DFT results

## SmZnSi (P63/mmc, no. 194)
DFT-r2SCAN results
remark: 4f moments left out
net spin moment: 0.0 μB per atom

## YIr2B (P6222)
DFT-PBE results
heat of formation: -0.7 eV/atom

## CsCl2 (I4/mmm)
DFT-r2SCAN results
heat of formation: -1.6 eV/atom

## Zn2GaAlTe4 (Ama2)
DFT-HSE06 results
theoretical E_g (direct): 2.43 eV

## ThRhAsN (P4/nmm, no. 129)
DFT-r2SCAN results
remark: the magnetic order is undecided
maximum atomic magnetic moment μ_max: 0.25 μ_B
saturation magnetization: 0.05 T
absolute DOS spin polarization at E_F: 43 %
energetic preference for ferromagnetism over the lowest-lying alternative ordering: 0.0 meV per magnetic atom

## Ag2PdBr6 (C2/m, no. 12)
HSE06 with spin-orbit coupling results
HSE06 lowest direct band gap minus fundamental band gap, both including spin–orbit coupling: 0.50 eV

## K4MgCr2F11 (Pmma)
r²SCAN+U results
ρ_calc: 3.08 g/cm³
energy relative to competing phases: 35 meV per atom

## Lu3YO6 (R3, no. 146)
DFT-HSE06 results
net spin moment: 0.0 μB per atom

## Tl4Cr8O23(O2) (Cm, no. 8)
r²SCAN+U results
heat of formation: -1.6 eV/atom

## NaGdTiGeO6 (P21)
r²SCAN+U results
volume: 11 A^3/atom

## LiAl3Cr2O8 (Imm2, no. 44)
r²SCAN+U results
maximum atomic magnetic moment μ_max: 2.37 μ_B
saturation magnetization: 0.00 T
energetic preference for ferromagnetism over the lowest-lying alternative ordering: -33 meV per magnetic atom

## K2Mn3Br8 (R-3m, no. 166)
r²SCAN+U+rVV10 results
remark: the magnetic order is undecided
maximum atomic magnetic moment μ_max: 4.57 μ_B
saturation magnetization: 0.43 T
energetic preference for ferromagnetism over the lowest-lying alternative ordering: 0.0 meV per magnetic atom

## CsRb2KS4 (P31m, no. 157)
DFT-HSE06 results
theoretical band gap: 2.7 eV

## PtIBr (R-3, no. 148)
r²SCAN+D4 results
net spin moment: 0.0 μB per atom

## CsBH4S4 (P4/n, no. 85)
DFT-r2SCAN results
ρ_calc: 2.37 g/cm³
energy relative to competing phases: 5 meV per atom
cohesive energy: 3.35 eV/atom

## Ra2BaWO6 (R-3, no. 148)
DFT-HSE06 results
theoretical band gap: 4.2 eV